Simulation summary

According to DFT-PBEsol, Mg4SnSb (101) in P4/mmm (15.7 Å thick film) has a surface formation energy of 0.50 J m-2.
According to HSE03, the (101) surface of La4PdNi in P4/mcc (7.1 Å film) (remark: doubtful: it includes the strain energy of another functional's geometry) has a surface formation energy of 0.76 J m-2.
According to DFT-PBEsol, VWSn (110) in I4/mmm (4.5 Å thick film) has a surface formation energy of 1.99 J m-2.
At the DFT-PBEsol level, the (001) surface of IrNi2 in I4/mmm (10.3 Å film) shows a surface formation energy of 2.45 J m-2.
At the DFT-r2SCAN level, the (100) surface of KMoPO5Cl in P4/nmm (9.7 Å film) shows a surface formation energy of 0.51 J m-2.
According to DFT-r2SCAN, CaNiSiGe2 (100) in I4mm (4.2 Å thick film) has a surface formation energy of 0.92 J m-2.
At the DFT-r2SCAN level, the (101) surface of La5Cu4Zn in P4/mmm (7.1 Å film) shows a surface formation energy of 1.02 J m-2.
According to TM, L21 MgNi2Sb (110) (10.8 Å thick film) (remark: doubtful: it includes the strain energy of another functional's geometry) has a surface formation energy of 1.18 J m-2.
At the DFT-HSE06 level, a (100) slab of Mg2Si (dimagnesium silicide) in P4/nmm (8.3 Å thick film) (remark: doubtful: it includes the strain energy of another functional's geometry) shows a surface formation energy of 0.74 J m-2.
At the DFT-PBEsol level, the (110) surface of Au4Ag in C2/m (6.9 Å film) shows a surface formation energy of 1.30 J m-2.
At the DFT-r2SCAN level, CeAgPb (10-10) in P63mc (8.4 Å thick film) (remark: doubtful: it includes the strain energy of another functional's geometry) shows a surface formation energy of 1.11 J m-2.
At the DFT-PBEsol level, TiIr4Al5 (110) in P4/mmm (8.3 Å thick film) shows a surface formation energy of 2.18 J m-2.
At the WC level, the (101) surface of Zr3NbCu2 in P4/mmm (9.3 Å film) (remark: doubtful: it includes the strain energy of another functional's geometry) shows a surface formation energy of 2.03 J m-2.
According to MS0, Ca5Mg4Al (110) in P4/mmm (8.2 Å thick film) (remark: doubtful: it includes the strain energy of another functional's geometry) has a surface formation energy of 0.63 J m-2.
At the DFT-HSE06 level, the (010) surface of In2HfSiO7 in Cm (4.4 Å film) shows a surface formation energy of 1.18 J m-2.
According to DFT-r2SCAN, RbVCl6 (010) in C2/m (6.9 Å thick film) has a surface formation energy of 0.05 J m-2.
At the WC level, Ca2Pd6Sn (0001) in P-3m1 (6.0 Å thick film) (remark: doubtful: it includes the strain energy of another functional's geometry) shows a surface formation energy of 1.06 J m-2.
At the r2SCAN+D3(BJ) level, MgZn3SeTe3 (010) in Cm (10.7 Å thick film) (remark: doubtful: it includes the strain energy of another functional's geometry) shows a surface formation energy of 0.40 J m-2.
At the DFT-r2SCAN level, VWAsP (010) in Pmn21 (11.4 Å thick film) shows a surface formation energy of 2.13 J m-2.
At the HSE12s level, BaPdZn2 (11-20) in R3m (6.6 Å thick film) (remark: doubtful: it includes the strain energy of another functional's geometry) shows a surface formation energy of 0.66 J m-2.
At the DFT-r2SCAN level, BeZn3SeTe3 (010) in Cm (4.1 Å thick film) shows a surface formation energy of 0.23 J m-2.
At the rigid-ion Morse (force field) level, Ca2Ti2SnO8 (110) in C2/m (10.5 Å thick film) shows a surface formation energy of 1.16 J m-2.
At the r2SCAN+rVV10 level, Zn2HfO4 (010) in Pbam (9.6 Å thick film) (remark: doubtful: it includes the strain energy of another functional's geometry) shows a surface formation energy of 0.73 J m-2.
According to DFT-PBEsol, ZrIn2Ga (100) in I4/mmm (4.1 Å thick film) has a surface formation energy of 1.39 J m-2.
According to PET-OMAD-S (machine-learned potential), Sc2PBi (11-20) in R3m (3.7 Å thick film) has a surface formation energy of 0.97 J m-2.
At the DFT-HSE06 level, RuIr3 (110) in P4/mmm (5.7 Å thick film) (remark: doubtful: it includes the strain energy of another functional's geometry) shows a surface formation energy of 3.51 J m-2.
According to MS-B86bl, the (110) surface of Nb5W3 in P4/mmm (11.4 Å film) (remark: doubtful: it includes the strain energy of another functional's geometry) has a surface formation energy of 2.66 J m-2.
According to r2SCAN+rVV10, Ir3Rh (0001) in P63/mmc (11.0 Å thick film) (remark: doubtful: it includes the strain energy of another functional's geometry) has a surface formation energy of 2.85 J m-2.
According to DFT-r2SCAN, anatase titanium(IV) oxide (101) in I41/amd (3.5 Å thick film) has a surface formation energy of 0.55 J m-2. When TiO2 (anatase, I41/amd) is measured, the mean surface energy is 0.74 J/m² (anhydrous surface).
According to HISS, Co2Sb3 (10-11) in R-3c (10.5 Å thick film) (remark: doubtful: it includes the strain energy of another functional's geometry) has a surface formation energy of 1.41 J m-2.
At the MACE-MPA-0 (machine-learned potential) level, Co4PtNi2 (11-20) in R3m (6.4 Å thick film) shows a surface formation energy of 2.28 J m-2.
At the r2SCAN+SOC level, LaPt2Ga (10-10) in P63/mmc (15.2 Å thick film) (remark: doubtful: it includes the strain energy of another functional's geometry) shows a surface formation energy of 1.65 J m-2.